{"formula": "the Ir vacancy on Ir/Si-terminated MnP-type IrSi(010)", "case": "ideal cut", "xc": "PBEsol + transition-state theory with r2SCAN vibrations", "remark": "the same calculation in r2SCAN missed its lab check on pure metals' adatoms; the perfect crystal would probably distort at 0 K; a lower path may exist; this ideal face wouldn't be stable in equilibrium; the crystal distorts easily, so it may depend on the cell; may not be converged with the cell's size", "log10 of the surface mass-transport diffusivity δD in cm³/s at 100 °C (across [100], stoichiometric crystal)": -54.1, "log10 of the surface mass-transport diffusivity δD in cm³/s at 300 °C (across [100], stoichiometric crystal)": -38.6, "log10 of the surface mass-transport diffusivity δD in cm³/s at 400 °C (across [100], stoichiometric crystal)": -34.3}